HSE06 hybrid DFT predicts that Zn₂Pb₃SeTe₄ in R3m, #160 has an electron effective mass of 0.53 mₑ.

r2SCAN+D3(BJ) predicts that 1T-PtS2 in P-3m1 has a maximum zone-centre phonon frequency ω_max of the modelled cell of 367.1 cm^-1.